First-principles data

Task: estimate the r2SCAN+rVV10 result for SrCa2BiN (space group No. 123).
Answer: elastic modulus c11 120 GPa, elastic modulus c12 33.8 GPa, elastic modulus c13 20.1 GPa, elastic modulus c33 122 GPa, elastic modulus c44 43.7 GPa and elastic modulus c66 59.9 GPa